DFT results

- intermetallic Ba₂Ag₄Zn₃Ga (space group C222, #21), platinum atom occupying a silver lattice site (site 1 of 3), substituted fraction x = 1/12: PET-OMAD-S (machine-learned potential) (remark: doubtful) substitution energy -0.9 eV
- calcium iridium oxide CaIrO₄ (space group P2₁/c, #14), osmium atom occupying an iridium lattice site, substituted fraction x = 1/4: r²SCAN (remark: doubtful: two programs disagree under PBEsol) substitution energy -2.0 eV
- barium palladium gold germanide Ba₂Pd₄AuGe₃ (space group P4̄m2, #115), copper atom occupying a gold lattice site, substituted fraction x = 1/4: r²SCAN substitution energy 0.5 eV
- magnesium iridium germanide MgIrGe (space group P6̄2m, #189), gallium atom occupying a germanium lattice site (next to 3 Ir and 6 Mg), substituted fraction x = 1/9: HSE06 (remark: doubtful: it includes the strain energy of another functional's geometry) substitution energy 0.1 eV